crystal & case & functional & remark & result \\
\hline
H-terminated InN(0001) apart from the reaction site & reaction B(C2H5)3(g) + NH2* → NH(B(C2H5)2)* + C2H6(g) (exchange with a surface group; the two bonds swap partners) at a surface In atom, H on 3 of every 4 surface atoms, including a neighbouring In, 1.30 nm² slab cell & HSE06-D3(BJ)//r2SCAN+rVV10 & not checked against measurements; the surface rearranged as it relaxed & activation barrier (from an intermediate) 1.43 eV; transition-state energy (relative to the separated reactants) -0.53 eV; reverse barrier (from the adsorbed products) 0.89 eV \\
amorphous ternary oxide containing indium and gallium in a mole ratio of 2 to 1 & O atom (bonded to 2 In and 1 Ga; to 1 In and 2 Ga without the defect; 2.35 Å from the defect) at an O vacancy (charge +2; the missing O was bonded to 3 In and 1 Ga; nearest metals Ga at 1.8 Å, In at 2.1 Å, In at 2.1 Å, In at 2.6 Å and Ga at 3.8 Å) & HSE06 on r2SCAN geometries & such values missed their lab check; a learned potential made the glass; includes a lasting rearrangement of the glass & quadrupole coupling C_Q of ¹⁷O 3.72 MHz \\
tetragonal P42/nmc phase of Hf$_{0.5}$Zr$_{0.5}$O$_2$ with 3.12% of the O sublattice left vacant without charge compensation & Hf$_{16}$Zr$_{16}$O$_{62}$ SQS supercell, one configuration, matched to the polar phase's (111) plane at 0% biaxial strain, own lowest-energy orientation & r2SCAN & the same calculation in r2SCAN+rVV10 missed its lab check & energy relative to the polar Pca21 film 46.2 meV per formula unit \\
rutile (TiO$_2$) & osmium substitutional on titanium (Os$_{Ti}$), charge +2, spin 1, about C2h symmetry, nucleus: Ti with 6 O at 1.92 to 2.01 Å, 3.6 Å from the atom with the most spin, mean of 2 alike & DD-PBE0 on HSE06 geometries & not checked against measurements & quadrupole coupling eQVzz/h of ⁴⁷Ti -19.6 MHz \\